Simulation summary

[r2SCAN ΔSCF on HSE06 geometries] SiO2-covered Si3N4, mean line of the regular O atoms inside the amorphous SiO2 in a stack (remark: one small model of the interface): O 1s core-electron binding energy (CEBE) relative to Ev of amorphous Si3N4, after one-point calibration to experiment = 531.64 eV
[PBEsol ΔSCF on r2SCAN+rVV10 geometries] amorphous HfO2 with 6.7 OH per nm², surface O atom (bonded to H and Hf, and to Si of the adsorbate; 0.1 Å below the adsorbate-free surface's top heavy atom; one of 2 alike) beside intact adsorbed SiCl4, coverage 0.84 per nm² (remark: its lab check passed, but had no case like this; one small patch, and a learned potential made the glass; at best metastable, as a reacted form is lower): O 1s XPS binding energy referred to the vacuum level of the surface before adsorption and calibrated to a single measured peak = 536.98 eV, O 1s relative binding energy (substrate line set to zero) = 2.47 eV
[HSE06 ΔSCF on r2SCAN+rVV10 geometries] amorphous InGaZnO4 surface at a coverage of 6.9 OH per nm², O atom (in C2H7InNO; bonded to H and In; accepting an H bond from O, donating an H bond to O) of the adsorbed product of the step O-In(NMe2)2* + H2O → O-In(NMe2)(OH)* + HNMe2 (earlier: In(NMe2)3 monomer binds at O-H and loses NMe2 as HNMe2), coverage = 0.86/nm2 (remark: its lab check passed, but had no case like this; one small patch, and a learned potential made the glass; the surface is metastable, as it has a lower form; the product may have lower forms): O 1s XPS binding energy referred to the vacuum level of the surface before adsorption and calibrated to a single measured peak = 536.34 eV, O 1s relative binding energy (substrate line set to zero) = 1.81 eV
[PBEsol ΔSCF on r2SCAN+rVV10 geometries] (101) surface of α-cristobalite SiO2 with a single-silanol density of 4.9 nm⁻², surface O atom (bonded to H and Si, and to Al of the adsorbate; donating an H bond to O; 0.1 Å below the adsorbate-free surface's top heavy atom) beside the adsorbed product of the step O-AlMe2* + H → O-AlMe* + CH4 (earlier: AlMe3 monomer binds at O-H and loses Me as CH4), coverage = 0.61/nm2 (remark: its lab check passed, but had no case like this; the product may have lower forms): O 1s XPS binding energy referred to the vacuum level of the surface before adsorption and calibrated to a single measured peak = 539.47 eV, O 1s relative binding energy (substrate line set to zero) = 1.52 eV
[LAK ΔSCF on r2SCAN geometries] TiN(001)/a-SiO2/TiN(001) MIM structure with 1.7 added oxygen atoms per nm², O atom (bonded to 2 Si at 1.62 to 1.71 Å with an angle of 96°; 2.6 Å from the defect's centre; 3.8 Å into the amorphous SiO2 from the electrode's outer plane) at interstitial O (2.0 Å into the amorphous SiO2 from the electrode's outer plane) in a stack (remark: atoms' shifts narrowly missed their lab check; one small model of the interface; the oxide's binding energies are probably too high): O 1s XPS peak position in binding energy (EF = 0, calibrated to one measured peak) = 531.44 eV
[r2SCAN ΔSCF on r2SCAN+rVV10 geometries] pristine Mo(110), O atom (bonded to C, and to Mo of the surface) of intact adsorbed tricarbonyl(1,3-cyclohexadiene)ruthenium, coverage = 0.89/nm2 (remark: its lab check passed, but had no case like this): BE(O 1s) relative to the Fermi edge with single-line experimental calibration = 530.70 eV
[PBEsol ΔSCF on r2SCAN+rVV10 geometries] Si0.5Ge0.5(100)-(2×1), with one H on each dimer atom, O atom (bonded to 2 Si of the surface) of reacted N2O (split into N2 (with no bond to the surface) and O (on Si)), coverage 0.82 per nm² (remark: one random arrangement of the alloy; other products may be lower): O 1s XPS binding energy referred to the vacuum level of the surface before adsorption and calibrated to a single measured peak = 535.88 eV
[HSE06 ΔSCF on r2SCAN+rVV10 geometries] gaseous methyltrioxorhenium (ReO3Me), O atom (bonded to Re; one of 3 alike), isolated molecular species (remark: its lab check passed, but lacked some of these elements): O 1s core-electron binding energy (CEBE) relative to vacuum after calibration to a single measured line = 538.31 eV, O 1s core-level shift with respect to O bound to 2 H atoms in gaseous H2O = -1.59 eV
[r2SCAN ΔSCF on r2SCAN+rVV10 geometries] hydroxylated α-Al2O3 (0001) facet with bridge-bonded OH at a surface concentration of 15.3/nm², surface O atom (bonded to 2 Al, and to Si of the adsorbate; accepting an H bond from O; 0.2 Å above the adsorbate-free surface's top heavy atom) beside the adsorbed product of the step O-H* + SiMe3Cl → O-SiMe3* + HCl, coverage = 0.73/nm2 (remark: its lab check passed, but had no case like this; the product may have lower forms): O 1s XPS binding energy referred to the vacuum level of the surface before adsorption and calibrated to a single measured peak = 534.92 eV, O 1s relative binding energy (substrate line set to zero) = 0.68 eV, O 1s BE shift from the substrate line (initial-state part only) = 0.47 eV, O 1s core-level shift from the substrate line (final-state part only) = 0.21 eV
[r2SCAN ΔSCF on r2SCAN+rVV10 geometries] pristine Ru(0001), O atom (in O3Ru; bonded to Ru, and to 2 Ru of the surface) of the adsorbed product of the step RuO4 → RuO3* + O*, coverage = 0.99/nm2 (remark: its lab check passed, but had no case like this; the product may have lower forms): BE(O 1s) relative to the Fermi edge with single-line experimental calibration = 529.85 eV
[PBEsol ΔSCF on r2SCAN+rVV10 geometries] bare, unpassivated NiSi(010) (space group No. 62, Pnma setting, b shortest), O atom (bonded to C, and to Si of the surface) of intact adsorbed COS, coverage = 0.89/nm2 (remark: its lab check passed, but had no case like this; the thin slab distorts; the surface is metastable, as it has a lower form): BE(O 1s) relative to the Fermi edge with single-line experimental calibration = 531.91 eV
[RPBE ΔSCF on r2SCAN+rVV10 geometries] TiN(111) with a mixed O/OH termination (O:OH = 2:1) filling all sites of the next N layer, O atom (bonded to 2 O, and to Ti of the surface) of intact adsorbed O3, coverage = 1.08/nm2 (remark: its lab check passed, but had no case like this; an idealized termination; at best metastable, as a reacted form is lower; a bond of the surface opens): BE(O 1s) relative to the Fermi edge with single-line experimental calibration = 533.95 eV